Calculated properties

Formula, Space group, Case, Method, Remark, Bulk modulus B [GPa]
Mg4SiGe3N8, P1, -, PET-MAD-S 1.6 (machine-learned potential), -, 162
NbNi, P4/mmm, -, PBEsol, -, 211
La2PdCuGe2, P-6m2, -, HISS, -, 87
CsRbBi2F8, C2, -, SevenNet-l3i5+D3(BJ) (machine-learned potential), -, 32
Sc2Hf2O7, Fd-3m, -, SevenNet-l3i5 (machine-learned potential), -, 168
Zn2GeSiAs4, I-4, -, MACE-MPA-0 (machine-learned potential), -, 68
La4Se3SCl4, Pm, -, PBEsol, -, 72
MgY2HfO6, R-3, -, PET-OMAD-S (machine-learned potential), -, 125
YAu3B2, P6/mmm, -, PBEsol, -, 165
Zr3PtPd2Al3, P-62m, -, PBEsol, -, 152
MoCo4Al3, P4/mmm, -, PBEsol, -, 205
MnVCo6Ga4, C2/m, -, PBEsol, -, 208
BaLaIr, P3m1, -, PBEsol, -, 22
Gd3As2Bi, P-3m1, -, r²SCAN, -, 70
Zr5VN6, P-3m1, -, PBEsol, not the ground state; doubtful, 274
cubic ruthenium ditelluride, -, at 1 GPa, PBEsol, -, 137
WMoRu5Rh, Amm2, -, PBEsol, -, 331
LiInO2 (lithium indium oxide), R-3m, -, PBEsol, -, 102
Ba6Se3TeS2, C2/m, -, PBEsol, -, 40
SrMg2AuGa, I4mm, -, PET-OMAD-S (machine-learned potential), -, 46
HfRuIrSi2, I-4m2, -, HISS, -, 237
Sc6Ni2PdZn3, Cmmm, -, MACE-MPA-0 (machine-learned potential), -, 79
BaSrSi, Pnma, -, LDA, -, 32
BaCaZnSb2, Cmc21, -, PBEsol, -, 40